Ba2PuPoO6 (space group C2/m); r2SCAN meta-GGA; mass per unit volume 8.10 g/cm^3; energy above the lowest-energy combination of other phases -1 meV/atom; cohesion energy 5.30 eV/atom
intermetallic MnCoBe4 (space group F-43m, cubic); r2SCAN meta-GGA; mass per unit volume 4.72 g/cm^3; cohesion energy 4.15 eV/atom; DOS at EF 0.31 per eV per atom
Li5Sb (space group P6/mmm); GGA-PBE; mass per unit volume 2.47 g/cm^3; cohesion energy 2.21 eV/atom; DOS at EF 0.11 per eV per atom
antifluorite beryllium carbide; r2SCAN meta-GGA; mass per unit volume 2.47 g/cm^3; energy above the lowest-energy combination of other phases -289 meV/atom; cohesion energy 5.36 eV/atom; vs experimental value: density = 2.42 g/cm³, cohesive energy = 5.12 eV per atom (cubic, atomization energy from thermochemical data at 298 K)
BiVO4 (space group Pmn21); GGA-PBE; mass per unit volume 5.11 g/cm^3; energy above the lowest-energy combination of other phases 66 meV/atom; cohesion energy 5.31 eV/atom; vs experimental value: BiVO4 (pucherite, Pbcn): density = 6.57 g/cm³ (calculated from X-ray cell)
intermetallic PmPd6Bi (space group P4/mmm, tetragonal); r2SCAN meta-GGA; mass per unit volume 11.74 g/cm^3; DOS at EF 0.266 per eV per atom
Mg3SiO4F2 (space group Pnma); r2SCAN meta-GGA; mass per unit volume 3.21 g/cm^3; energy above the lowest-energy combination of other phases -5 meV/atom; cohesion energy 5.61 eV/atom; vs experimental value: density = 3.194 g/cm³ (norbergite, 298 K, X-ray diffraction)
uranium niobium nitride (U4NbN5) (space group I4/m, tetragonal); r2SCAN meta-GGA; mass per unit volume 13.52 g/cm^3; energy above the lowest-energy combination of other phases 51 meV/atom; cohesion energy 6.69 eV/atom; DOS at EF 0.84 per eV per atom